First-principles data

Crystal, Space group, Theory, Result
orthorhombic Sr₂InN, "Cmcm, orthorhombic", DFT (r2SCAN), average volume per atom 26.1 Å^3/atom
monoclinic CsZnAs, "C2/m, monoclinic", r2SCAN+rVV10, D_calc 4.73 g/cm3; energy relative to competing phases 21 meV per atom; cohesion energy 2.40 eV per atom
CsSrAs, P4/nmm, hybrid DFT (HSE06), calculated minimum direct band gap 1.79 eV; D_calc 3.92 g/cm3; energy relative to competing phases -79 meV per atom
tetragonal CuBe₃, "I4/mmm, tetragonal", DFT (r2SCAN), average volume per atom 8.8 Å^3/atom
tetragonal KCd₄As₃, "P4/mmm, tetragonal", DFT (r2SCAN), formation energy -0.33 eV per atom
cubic Ba₃SbBr₃, "Pm3̄m, cubic", "r2SCAN+rVV10, with polar phonons by Feynman's polaron", electron large-polaron effective mass 0.765 m₀; hole large-polaron effective mass 0.547 m₀
rhombohedral Ba₂NI, "R3̄m, rhombohedral", r2SCAN+rVV10, D_calc 5.52 g/cm3; energy relative to competing phases -26 meV per atom; cohesion energy 3.99 eV per atom
tetragonal CsAlGeSe₄, "I4̄, tetragonal", r2SCAN+rVV10, average volume per atom 31.3 Å^3/atom